Formula  Space group  Case  Functional  Density of states within about 0.4 eV of the Fermi level [states/eV per atom]
calcium nickel zinc phosphide (Ca2Ni4ZnP3)  P-4m2  neutral C at an interstitial site, 30-atom host supercell  HSE12s  0.318